First-principles data

NiSi (space group Pnma), Ga diffusion via vacancies, replacing silicon, paired with a vacancy on the Si sublattice, b shortest and c longest axis, rich limits from elemental solids or vacancy formation energy falling to zero, secondary compounds ignored; optB86b-vdW on r2SCAN geometries (remark: the same calculation in r2SCAN missed its lab check; an upper bound; diffusion in real samples may be far faster); diffusion activation energy at the equilibrium vacancy concentration under Ni-rich conditions 2.30 eV; diffusion activation energy at the equilibrium vacancy concentration under Si-rich conditions 3.28 eV
Ta2N (space group P-31m), Ti migration by the vacancy mechanism, on Ta's site, paired with a vacancy of Ta, rich limits set by the pure elements or spontaneous vacancies, ignoring other compounds; r²SCAN (remark: this method missed its lab check; diffusion in real samples may be far faster); diffusion activation energy at the equilibrium vacancy concentration under Ta-rich conditions 6.12 eV; diffusion activation energy at the equilibrium vacancy concentration under N-rich conditions 4.58 eV